KAg4Hg3F12 (Im-3)
functional: r2SCAN
μ_0M: 0.036 T
spin polarisation P(E_F): -89 %

Tl3Pb2Br8 (C2/m)
functional: r2SCAN+rVV10
μ_0M: 0.025 T
spin polarisation P(E_F): -58 %

ZnAlCr4S8 (F-43m)
functional: r2SCAN
μ_0M: 0.59 T
spin polarisation P(E_F): 77 %

NiPt2 (P21/c)
functional: r2SCAN
μ_0M: 0.45 T
spin polarisation P(E_F): -46 %